DFT results

Task: estimate the r²SCAN+rVV10 result for the reaction iPrOH → C3H7O* + H* (by C-H scission, with the H going to the surface's N; iPrOH = isopropanol) on clean TiN(100) surface (simulation cell cross-section 1.16 nm²) (remark: its electronic state is in doubt).
Answer: q_Bader of the reacting Ti atom at the transition state 1.87 e, q_Bader of the reacting N atom at the transition state -1.73 e, q_Bader of the reacting C atom at the transition state -0.34 e and q_Bader of the reacting H atom at the transition state 0.35 e

Q: What does r²SCAN+rVV10 give for the etch step *TiF2 + HF(g) → *TiF2-F + H (on 1 O) (HF splitting its H-F bond; once the site has reacted with 2 HF) on bare anatase TiO₂(101) (1.16 nm^2 surface supercell)?
A: The q_Bader(Ti, reacting atom) at the TS is 2.43 e, the q_Bader(O, reacting atom) at the TS is -1.15 e, the q_Bader(F, reacting atom) at the TS is -0.76 e and the q_Bader(H, reacting atom) at the TS is 0.71 e.